Simulation summary

[DFT-PBEsol] Ni3AgN (space group #221), (001) plane strained biaxially by +1.5% (remark: without LO-TO splitting): highest zone-center phonon frequency = 578 cm-1
[PET-OMat-S (machine-learned potential)] LiIn2PS2 (space group #119) (remark: without LO-TO splitting): highest zone-center phonon frequency = 354 cm-1
[DFT (LDA)] GaAlO3 (space group #11), using the ScAlO3 cell parameters (remark: without LO-TO splitting): highest zone-center phonon frequency = 746 cm-1
[DFT (LDA)] Ag2Pb2S3 (space group #12), using the Na2Pb2S3 cell parameters (remark: without LO-TO splitting): highest zone-center phonon frequency = 240 cm-1
[DFT-PBEsol] CsOsF6 (space group #148) (remark: without LO-TO splitting): highest zone-center phonon frequency = 663 cm-1
[N12] Sr2ScNbO6 (space group #225) (remark: without LO-TO splitting): highest zone-center phonon frequency = 856 cm-1
[DFT-r2SCAN] In3Ga5As8 (space group #156) (remark: without LO-TO splitting): highest zone-center phonon frequency = 275 cm-1
[DFT-HSE06] dhcp Pd (space group P63/mmc), +0.8% uniaxial strain along [11-20] (remark: without LO-TO splitting): highest zone-center phonon frequency = 223 cm-1
[DFT-PBEsol] Sc3YAl8 (space group #156) (remark: without LO-TO splitting): highest zone-center phonon frequency = 445 cm-1
[SevenNet-l3i5 (machine-learned potential)] K2NaInBr4 (space group #10) (remark: without LO-TO splitting): highest zone-center phonon frequency = 128 cm-1
[DFT-PBEsol] WZrSiGe (space group #25) (remark: without LO-TO splitting): highest zone-center phonon frequency = 393 cm-1
[DFT-PBEsol] Hg2GeSiAs4 (space group #82), ε_[001] = +2%, uniaxial (remark: without LO-TO splitting): highest zone-center phonon frequency = 358 cm-1
[DFT-r2SCAN] RbAlBr6 (space group #1) (remark: without LO-TO splitting): highest zone-center phonon frequency = 409 cm-1
[HSE06+D3(BJ)] NOF (space group #19) (remark: doubtful: it relaxed to a cell whose proportions differ from the given one's by over 8%; without LO-TO splitting): highest zone-center phonon frequency = 2065 cm-1
[PET-MAD-S 1.6 (machine-learned potential)] Zn2Mg2SeTe3 (space group #160), ε_[11-20] = +2%, uniaxial (remark: without LO-TO splitting): highest zone-center phonon frequency = 295 cm-1
[DFT-PBEsol] YScAlN3 (space group P3m1), -1.6% uniaxial strain along [1-100] (remark: without LO-TO splitting): highest zone-center phonon frequency = 667 cm-1
[BEEF-vdW] In4Sb3P (space group #8) (remark: without LO-TO splitting): highest zone-center phonon frequency = 260 cm-1
[DFT-r2SCAN] Mg2Cd3SeTe4 (space group #160), (10-10)-plane biaxial strain: +2.4%, cell clamped out of plane (remark: without LO-TO splitting): highest zone-center phonon frequency = 283 cm-1
[DFT-HSE06] In3AlAs2Bi2 (space group P3m1) (remark: without LO-TO splitting): highest zone-center phonon frequency = 333 cm-1
[DFT-PBEsol] Ba4N2Se (space group #63) (remark: without LO-TO splitting): highest zone-center phonon frequency = 409 cm-1
[DFT-PBEsol] Ag5Al (space group P4/mmm) (remark: without LO-TO splitting): highest zone-center phonon frequency = 251 cm-1
[DFT-PBEsol] ZrTiSi (space group #189) (remark: without LO-TO splitting): highest zone-center phonon frequency = 430 cm-1
[Stillinger-Weber (force field)] Cd3Hg3Se5Te (space group #156) (remark: without LO-TO splitting): highest zone-center phonon frequency = 251 cm-1
[DFT-HSE06] HfTa2WO10 (space group P4), on the lattice of HfV2WO10 (remark: without LO-TO splitting): highest zone-center phonon frequency = 1042 cm-1